Calculated properties

At the G0W0@ωB97X-D3(BJ)//ωB97X-D3(BJ) level, gaseous AuMe3(PMe3) (name: trimethyl(trimethylphosphine)gold) (remark: not checked against measurements) shows an ionization energy of occupied level 19, counted from the highest, degenerate levels grouped of 23.1 eV and an ionization energy of occupied level 20, counted from the highest, degenerate levels grouped of 25.1 eV.
At the G0W0@ωB97X-D3(BJ)//ωB97X-D3(BJ) level, gaseous nacnac (name: the neutral radical of the N,N'-dimethyl-2,4-pentanediiminato ligand) (remark: not checked against measurements) shows an ionization energy of occupied level 19, counted from the highest, degenerate levels grouped of 16.2 eV, an ionization energy of occupied level 20, counted from the highest, degenerate levels grouped of 16.9 eV, an ionization energy of occupied level 21, counted from the highest, degenerate levels grouped of 18.2 eV, an ionization energy of occupied level 22, counted from the highest, degenerate levels grouped of 21.2 eV, an ionization energy of occupied level 23, counted from the highest, degenerate levels grouped of 22.5 eV and an ionization energy of occupied level 24, counted from the highest, degenerate levels grouped of 23.7 eV.
At the G0W0@ωB97X-D3(BJ)//ωB97X-D3(BJ) level, gaseous Cu(dmap) (name: (1-dimethylamino-2-propoxo)copper) (remark: not checked against measurements) shows an ionization energy of occupied level 19, counted from the highest, degenerate levels grouped of 20.4 eV, an ionization energy of occupied level 20, counted from the highest, degenerate levels grouped of 22.4 eV, an ionization energy of occupied level 21, counted from the highest, degenerate levels grouped of 23.6 eV, an ionization energy of occupied level 22, counted from the highest, degenerate levels grouped of 23.7 eV, an ionization energy of occupied level 23, counted from the highest, degenerate levels grouped of 28.1 eV and an ionization energy of occupied level 24, counted from the highest, degenerate levels grouped of 29.3 eV.
At the G0W0@ωB97X-D3(BJ)//ωB97X-D3(BJ) level, gaseous CuF(hfac) (name: fluoro(hexafluoroacetylacetonato)copper) (remark: not checked against measurements) shows an ionization energy of occupied level 19, counted from the highest, degenerate levels grouped of 16.0 eV, an ionization energy of occupied level 20, counted from the highest, degenerate levels grouped of 16.2 eV, an ionization energy of occupied level 21, counted from the highest, degenerate levels grouped of 16.4 eV, an ionization energy of occupied level 22, counted from the highest, degenerate levels grouped of 16.4 eV, an ionization energy of occupied level 23, counted from the highest, degenerate levels grouped of 16.5 eV and an ionization energy of occupied level 24, counted from the highest, degenerate levels grouped of 16.8 eV.
According to G0W0@ωB97X-D3(BJ)//ωB97X-D3(BJ), gaseous W(CO)(PH3) (name: carbonyl(phosphine)tungsten) (remark: not checked against measurements) has an ionization energy of occupied level 19, counted from the highest, degenerate levels grouped of 31.7 eV.
At the G0W0@ωB97X-D3(BJ)//ωB97X-D3(BJ) level, gaseous CuCp(thf) (name: (cyclopentadienyl)(tetrahydrofuran)copper) (remark: not checked against measurements) shows an ionization energy of occupied level 19, counted from the highest, degenerate levels grouped of 20.3 eV, an ionization energy of occupied level 20, counted from the highest, degenerate levels grouped of 21.1 eV, an ionization energy of occupied level 21, counted from the highest, degenerate levels grouped of 21.3 eV, an ionization energy of occupied level 22, counted from the highest, degenerate levels grouped of 24.5 eV, an ionization energy of occupied level 23, counted from the highest, degenerate levels grouped of 25.6 eV and an ionization energy of occupied level 24, counted from the highest, degenerate levels grouped of 33.0 eV.